crystal, case, method, remark, result
aqueous Si-Ge scission with H3PO4 as the etching species (Si(GeH3)(OH)2-GeH3 cluster for SiGe), "1 M etchant, 3 more waters treated explicitly, associative channel", ωB97M-V/C-PCM//B3LYP-D4, this method missed its lab check, free energy of intermediate 1 (adduct) at 25 °C with respect to the separated reactants 49.1 kJ/mol
H3PO4-mediated In–O bond scission in [In(OH)3–OSi(OH)3]⁻ (In silicate cluster model) in water, "1 M etchant, 3 more waters treated explicitly, bond from the metal to the incoming group forms first", ωB97M-V/C-PCM//B3LYP-D4, "this method missed its lab check; a structure keeps a stray imaginary mode; includes the metal's uptake of water; the metal may hold too few waters; forms with a further bridge, which can be much lower, were left out", "free-energy difference at 25 °C (first intermediate, with the bond intact and a non-water entering group attached to the metal, minus separated reactants) -76.3 kJ/mol"
cleavage of the Al-O bond in Al(OH)2(H2O)-OSi(OH)3 (a model cluster for Al silicate) by aqueous NH3, "1 M etchant, 3 more waters treated explicitly, bond from the metal to the incoming group forms first", r2SCAN-D4/SMD//B3LYP-D4, "this method missed its lab check; includes the metal's uptake of water; the metal may hold too few waters; forms with a further bridge, which can be much lower, were left out", "free-energy difference at 25 °C (first intermediate, with the bond intact and a non-water entering group attached to the metal, minus separated reactants) -28.2 kJ/mol"
Ge–O bond-breaking reaction between HF2⁻ and GeF3-OSi(OH)3 (germanium silicate in the cluster approximation) under aqueous conditions, "1 M etchant, 3 more waters treated explicitly, associative channel", ωB97M-V/SMD//B3LYP-D4, this method missed its lab check, "free energy of intermediate 1 (adduct) at 25 °C with respect to the separated reactants -65.0 kJ/mol; free energy of the second transition state (formation of the Ge–O bond) relative to the isolated reactants at 25 °C -50.3 kJ/mol; second-intermediate free energy referenced to the free reactants (adduct, 25 °C) -83.9 kJ/mol; free energy at 25 °C of the third activated complex (3 hydrogen transfers) with the separated reactants taken as zero -67.9 kJ/mol; ΔG(separated reactants → adduct IM3) at 25 °C -72.9 kJ/mol; G(TS4) − G(separated reactants) for Ge-O cleavage at 25 °C -47.0 kJ/mol"